First-principles data

transition-state theory on ωB97M-V//r2SCAN+rVV10 predicts that the reaction MoO2(acac)2 → MoO2(acac)* + acac* (MoO2(acac)2 = bis(acetylacetonato)dioxomolybdenum) on a-TiO₂ with a surface OH coverage of 4.1 per nm² (supercell area 1.46 nm², p_gas = 10 Pa) (remark: r2SCAN+rVV10 missed its lab check on sticking probabilities; a higher saddle may lie on the way; a lower, reacted state exists; an unconfirmed saddle; an upper limit; one patch of a glass that a learned potential made) has an Arrhenius activation energy at 250 °C, relative to the adsorbed state of 0.67 eV, a log10 of the surface reaction rate constant relative to the adsorbed state, k in s⁻¹, T = 250 °C of 5.6, a log kb (base 10, backward reaction, s⁻¹) at 250 °C of 2.9 and a log₁₀ of the forward reaction rate per surface site (s⁻¹) at 250 °C, back reaction ignored of 4.0.
rev-vdW-DF2//PBE0-D3(BJ) predicts that the gas-phase reaction CH3CH(CH3)NCHCHNC(CH2)CH3 → CH3C(CH2)NCHCHNH + CH3CHCH2 (remark: not checked against measurements) has an enthalpy of reaction at 298 K of 95.0 kJ mol⁻¹.
rev-vdW-DF2 predicts that the reaction RuCl4* + AlH3* → AlH3Cl* + RuCl3* on Al-terminated RuAl(100) (remark: this method missed its lab check) has a reaction barrier referenced to the separately adsorbed reactants of 0.67 eV.
ωB97M-V//PBE0-D3(BJ) predicts that the gas-phase reaction AlH2(OEt) → AlH2 + OEt (remark: not checked against measurements) has an enthalpy of bond dissociation at 298 K of 484.2 kJ mol⁻¹, a Gibbs free energy change of the reaction at 298 K and 1 bar of 435 kJ mol⁻¹, a Gibbs free energy change of the reaction at 500 K and 1 bar of 401 kJ mol⁻¹ and a Gibbs free energy change of the reaction at 700 K and 1 bar of 367 kJ mol⁻¹.
transition-state theory on HSE06-D3(BJ)//r2SCAN+rVV10 gives the reaction OH* + EtOH → OEt* + H2O (EtOH = ethanol) on a-HfO₂ with a surface OH coverage of 6.7 per nm² (supercell area 1.19 nm², p_gas = 10 Pa) (remark: r2SCAN+rVV10 missed its lab check on sticking probabilities; one patch of a glass that a learned potential made) an Arrhenius activation energy at 250 °C, relative to the adsorbed state of 0.47 eV, a log10 of the surface reaction rate constant relative to the adsorbed state, k in s⁻¹, T = 250 °C of 8.4, a log kb (base 10, backward reaction, s⁻¹) at 250 °C of 9.9 and a log10 of the reaction probability per surface collision at 250 °C of -0.1.
DFT-HSE06 predicts that F on O's site next to P on Si's site in alpha-quartz SiO2 in P3221 (charge +1, spin 1/2, about C1 symmetry, nucleus: F with 1 Si at 1.59 Å, part of the defect, 2.87 Å from the atom with the most spin) (remark: this charge is never the stable one) has an atomic spin population (Voronoi partitioning) of 0.001 electrons.
r2SCAN+rVV10 predicts that the 10-cation-layer free-standing (112̄0) slab of hexagonal wurtzite ZnO (P63mc) (per face and per 29 Å² cell: 1 O exchanged, each for 2 F) (remark: not checked against measurements) has a mean Bader charge of the cations in cation layer 1, counted inward from the surface and averaged over the two faces of 1.34 e, a mean Bader charge of the cations in cation layer 2, counted inward from the surface and averaged over the two faces of 1.28 e, a mean Bader charge of the cations in cation layer 3, counted inward from the surface and averaged over the two faces of 1.27 e, a mean Bader charge of the cations in cation layer 4, counted inward from the surface and averaged over the two faces of 1.27 e and a mean Bader charge of the cations in cation layer 5, counted inward from the surface and averaged over the two faces of 1.27 e.
harmonic transition-state theory on r2SCAN+rVV10//rev-vdW-DF2 predicts that the reaction SiN(CH₃)₂* + H* → HN(CH₃)₂* + Si* on Si-terminated tetragonal MoSi₂(112) (remark: the same calculation in rev-vdW-DF2 missed its lab check on barriers; the saddle is only one stage's, and another may be higher; DFT didn't follow the whole path) has a log10 of the forward rate constant in s⁻¹ at 200 °C, per site at unit coverages of 2.3, a log10 of the forward rate constant in s⁻¹ at 300 °C, per site at unit coverages of 4.2, a log10 of the forward rate constant in s⁻¹ at 400 °C, per site at unit coverages of 5.6 and a log10 of the reverse reaction rate per site in s⁻¹ at unit coverages and 300 °C of 3.4.
r2SCAN with semicore states gives an In atom (bonded to 6 O at 2.08 to 2.37 Å) in amorphous In2O3 (defect-free, quenched sample 1) (remark: such values missed their lab check, which had only other elements; a learned potential made the glass) a ¹¹⁵In NMR quadrupolar coupling parameter C_Q of -195 MHz.
a collision-limit estimate on r2SCAN-D4//PBE0-D3(BJ) predicts that the gas-phase reaction LaCl3(SMe2) → LaCl3 + Me2S (remark: not checked against measurements) has a maximum possible log10 k∞ at 200 °C, k∞ in s⁻¹ of 7.2, a maximum possible log10 k∞ at 300 °C, k∞ in s⁻¹ of 9.1 and a maximum possible log10 k∞ at 400 °C, k∞ in s⁻¹ of 10.5.
r2SCAN+rVV10 predicts that the reaction Hf(NMe2)4 → C8H23HfN4* + H* (by C-H scission; Hf(NMe2)4 = tetrakis(dimethylamido)hafnium) at a full inhibitor layer of N,N-dimethylaniline (bound by PhNMe2 → C8H10N* + ½ H2; 2.0 per nm²) on clean tungsten (110) surface (surface cell area 1.48 nm²) has an atoms-in-molecules (AIM) charge of the reacting W atom at the transition state of 0.19 e, an atoms-in-molecules (AIM) charge of the reacting C atom at the transition state of 0.64 e and an atoms-in-molecules (AIM) charge of the reacting H atom at the transition state of -0.30 e.
PBE0-D3(BJ)//ωB97X-D3(BJ) predicts that the gas-phase DEA reaction TiFCl₃ + e⁻ → TiCl₃ + F⁻ (remark: not checked against measurements) has a 0 K thermochemical threshold energy of 2.10 eV.
HSE06 ΔSCF on r2SCAN+rVV10 geometries predicts that an Al atom (in C2H6AlO; bonded to O and C, and to 2 O of the surface) of the adsorbed product of the step O-AlEt2* + H2O → O-AlEt(OH)* + C2H6 (earlier: AlEt3 monomer binds at O-H and loses Et as C2H6) on hydroxylated α-Al₂O₃(0001) slab carrying 15.3 bridging OH groups per square nanometer of surface (areal coverage of 0.73 per square nanometer) (remark: not checked against measurements; the product may have lower forms) has a ΔEB(Al 2p3/2) vs. gas-phase Al(C2H5)3 (Al bonded to 3 C) of -1.42 eV.
CCSD(T)//ωB97X-D3(BJ) gives the gas-phase dissociation SnH(NMe2) → SnH + NMe2 (remark: not checked against measurements) a bond dissociation energy (BDE) at 0 K of 2.79 eV.
DFT-HSE06 predicts that a regular Si–O bond near the a-SiO₂/a-InGaZnO₄ interface (model 2) (2.1 Å into the amorphous SiO2 from interface 1, total charge 0, reaction: Si-O + a free H atom → Si• + H-O) (remark: one path at one site in one model; an end point may not be fully relaxed; a higher saddle may be missing; more than one step, with one saddle converged; the path dips below its start; not checked against measurements) has an Ea,fwd of 0.84 eV.
rev-vdW-DF2 gives BH₃ on the bare iridium (111) surface (molecularly adsorbed at 0.98 per nm²) (remark: the same calculation in r2SCAN+rVV10 missed its lab check; at best metastable, as a reacted form is lower in r2SCAN+rVV10) an adsorption energy referenced to half a gas-phase B₂H₆ molecule of -1.60 eV.